First-principles data

Task: estimate the rSCAN result for the (100) facet of ordered Ge₀.₂₅Si₀.₇₅ (Fmm2) (11.7 Å thick hydrogen-passivated film).
Answer: electron affinity χ 3.69 eV